LaEuIr2B2N2 [#99] was studied in r2SCAN meta-GGA, where its states at the Fermi level per eV per atom of its element (N 2p) equals 0.11.
Ca2Ir2Pt [#71] was studied in r2SCAN meta-GGA, where its states at the Fermi level per eV per atom of its element (Ca 3d) equals 0.11, its states at the Fermi level per eV per atom of its element (Ir 5d) equals 0.53 and its states at the Fermi level per eV per atom of its element (Pt 5d) equals 0.22.
Nb4ZnGaC2 [#187] was studied in r2SCAN meta-GGA, where its states at the Fermi level per eV per atom of its element (Nb 4d) equals 0.62, its states at the Fermi level per eV per atom of its element (Zn 3d) equals 0.019, its states at the Fermi level per eV per atom of its element (Ga 4s) equals 0.009, its states at the Fermi level per eV per atom of its element (Ga 4p) equals 0.19 and its states at the Fermi level per eV per atom of its element (C 2p) equals 0.055.
Within r2SCAN meta-GGA, SrMgRhZn2 [#123] is found to have a states at the Fermi level per eV per atom of its element (Sr 4d) of 0.72, a states at the Fermi level per eV per atom of its element (Rh 4d) of 0.18 and a states at the Fermi level per eV per atom of its element (Zn 3d) of 0.007.
Within r2SCAN meta-GGA, Tb2Ni5C3 [#127] is found to have a states at the Fermi level per eV per atom of its element (Tb 5d) of 0.19, a states at the Fermi level per eV per atom of its element (Ni 3d) of 0.31 and a states at the Fermi level per eV per atom of its element (C 2p) of 0.15.
BaSrPdPt [#38] was studied in r2SCAN meta-GGA, where its states at the Fermi level per eV per atom of its element (Ba 5d) equals 0.069, its states at the Fermi level per eV per atom of its element (Sr 4d) equals 0.059, its states at the Fermi level per eV per atom of its element (Pd 4d) equals 0.052 and its states at the Fermi level per eV per atom of its element (Pt 5d) equals 0.052.
Within r2SCAN meta-GGA, Y2Ga3Si [#25] is found to have a states at the Fermi level per eV per atom of its element (Y 4d) of 0.58, a states at the Fermi level per eV per atom of its element (Ga 4s) of 0.011, a states at the Fermi level per eV per atom of its element (Ga 4p) of 0.13 and a states at the Fermi level per eV per atom of its element (Si 3p) of 0.10.
Within r2SCAN meta-GGA, Sr2Ga3Si [#69] is found to have a states at the Fermi level per eV per atom of its element (Sr 4d) of 0.32, a states at the Fermi level per eV per atom of its element (Ga 4s) of 0.002, a states at the Fermi level per eV per atom of its element (Ga 4p) of 0.18 and a states at the Fermi level per eV per atom of its element (Si 3p) of 0.17.
URu3B2 [#191] was studied in r2SCAN meta-GGA, where its states at the Fermi level per eV per atom of its element (U 6d) equals 0.27, its states at the Fermi level per eV per atom of its element (U 5f) equals 1.75, its states at the Fermi level per eV per atom of its element (Ru 4d) equals 0.28 and its states at the Fermi level per eV per atom of its element (B 2p) equals 0.10.
Th2AsI2 [#164] was studied in r2SCAN+rVV10, where its states at the Fermi level per eV per atom of its element (Th 6d) equals 0.63, its states at the Fermi level per eV per atom of its element (Th 5f) equals 0.36, its states at the Fermi level per eV per atom of its element (As 4s) equals 0.001, its states at the Fermi level per eV per atom of its element (As 4p) equals 0.029 and its states at the Fermi level per eV per atom of its element (I 5p) equals 0.035.
Within r2SCAN meta-GGA, Y5MgSe6 [#12] is found to have a states at the Fermi level per eV per atom of its element (Y 4d) of 0.77 and a states at the Fermi level per eV per atom of its element (Se 4p) of 0.059.
Within r2SCAN meta-GGA, SrNiIn [#62] is found to have a states at the Fermi level per eV per atom of its element (Sr 4d) of 0.40, a states at the Fermi level per eV per atom of its element (Ni 3d) of 0.63, a states at the Fermi level per eV per atom of its element (In 5s) of 0.044 and a states at the Fermi level per eV per atom of its element (In 5p) of 0.61.